Simulation summary

Formula  System  Method  Remark  Energetically most favorable coverage on a per-molecule basis (out of 3.63, 4.15 and 4.84) [molecules/nm²]
clean Al(111)  ordered monolayer of the carboxylic acid C8H8O2 (R-COOH → RCOO* + ½ H2, R = benzyl)  optB88-vdW on rev-vdW-DF2 geometries  this kind of calculation missed its lab check  3.63